First-principles data

| compound | symmetry | system | method | remark | result | experiment |
|---|---|---|---|---|---|---|
| SnGe2O6 | P42/mnm | - | HSE06 | - | net magnetization 0.00 Bohr magnetons per atom | - |
| PdSnS | P213 | - | a thermal average over PBEsol's bands (fitted to HSE06's, with spin-orbit coupling) | - | electron conductivity effective mass (HSE06) 1.050 m_0; hole conductivity effective mass (HSE06 bands) 0.417 m_0 | - |
| Pd2InO4 | #88 | - | Boltzmann equation in r²SCAN | without scattering by electrons; metallic, and in good metals electrons carry most of the heat; the lattice part leaves out scattering by electrons, so may be too high | max/min LTC anisotropy at room temperature (DFT-r2SCAN + BTE) 1.47; r2SCAN phonon thermal conductivity κph in the direction of poorest heat conduction at room temperature 4.82 W/(m·K); average lattice thermal conductivity at room temperature from the Boltzmann transport equation with r2SCAN 6.32 W/(m·K) | - |
| FeAlSi | P4mm | - | r2SCAN | - | net magnetization 0.00 Bohr magnetons per atom | - |
| Y5CuPb3 | P63/mcm | - | r2SCAN | - | crystal density 7.70 g cm⁻³; signed distance to the hull of all other phases (positive above) 22 meV per atom; E_coh 4.31 eV atom⁻¹; D(EF) 0.67 per eV per atom | - |
| gamma-B | - | - | AMSET without the carriers' screening of phonons (r²SCAN's bands fitted to HSE06's, with spin-orbit coupling) | - | polar optical phonon (POP) fraction of intrinsic hole scattering at 900 K 83 %; AMSET p-type PF_best/PF_worst at 900 K and the optimal doping for the best axis 4.8; doping-optimised p-type AMSET power factor along the most favourable axis at 900 K 137.0 μW/(cm K²); AMSET electrical conductivity at 900 K for a hole concentration of 10¹⁹ cm⁻³ 37 S/cm; μp from AMSET at 900 K and 10¹⁹ holes/cm³ 23 cm²/(V s) | - |
| Ho3NTe3 | P21/c | - | HSE06 | - | volume per atom 27.8 Å^3/atom | - |
| CaCu2Sc2O6 | #12 | - | Meep, on r²SCAN+U with the gap of HSE06 | - | wire-grid polarizer extinction ratio at 193 nm 21.7 dB; wire-grid transmittance T at λ = 193 nm 31 % | - |
| CuMg5O6 | C2/m | - | r²SCAN+U | - | volume per atom 9.3 Å^3/atom | - |
| α-MnO2 | - | temperature: 700, grain: 20 | Boltzmann equation in r²SCAN+U | - | r2SCAN+U BTE mode-averaged phonon linewidth normalized by frequency at 700 K 1.29 %; off-diagonal share of the phonon thermal conductivity at 700 K in an r2SCAN+U BTE calculation 2.23 % | - |
| Hf4CN | #74 | (001) surface plane | r2SCAN | - | surface energy 1.89 J m-2 | - |
| Mg4Te3Se | P-4m2 | - | r2SCAN | - | clamped-ion dielectric permittivity ε(∞) 4.83 | - |
| paralaurionite (Pb(OH)Cl) | - | - | r²SCAN+rVV10 | - | heat of formation -1.33 eV atom⁻¹ | Pb(OH)Cl (laurionite, Pnma): formation enthalpy -1.194 eV/atom |
| MgZn4S5 | #82 | temperature: 300 | Boltzmann equation in r²SCAN+rVV10 | - | average lattice thermal conductivity at room temperature from the Boltzmann transport equation with r2SCAN 21.16 W/(m·K); lowest principal lattice thermal conductivity at room temperature from the phonon Boltzmann equation with r2SCAN force constants 20.21 W/(m·K); max/min LTC anisotropy at room temperature (DFT-r2SCAN + BTE) 1.07; r2SCAN BTE mode-averaged phonon linewidth normalized by frequency at room temperature 1.46 %; proportion of κL due to wave-like phonon tunnelling at room temperature (Boltzmann equation, r2SCAN) 0.78 % | - |
| Ba2SrThTe7 | Imm2 | temperature: 300 | HSE06 | - | lattice thermal conductivity along the most conductive direction at room temperature from the Boltzmann transport equation with HSE06 0.53 W/(m·K); average isotopically pure lattice thermal conductivity at room temperature (BTE, HSE06) 0.46 W/(m·K); fraction of the scattering of heat-carrying phonons arising from four-phonon (4ph) processes in an HSE06 Boltzmann transport calculation at room temperature 19.3 %; HSE06 BTE mean free path Λ50 at 50% thermal conductivity accumulation at room temperature 7.6 nm; κL along a at room temperature (HSE06, BTE) 0.53 W/(m·K); κL along b at room temperature (BTE, HSE06) 0.40 W/(m·K) | - |
| La2Rh2Ge | #15 | - | PBEsol | - | bulk resistivity at room temperature 142.0 uOhm cm | - |